DFT results

We ran r²SCAN on K2H6GeO6 in R-3 (at the lattice parameters of K2H6PbO6) (remark: without LO-TO splitting) and found that its highest optical phonon frequency at Γ is 3673 cm⁻¹.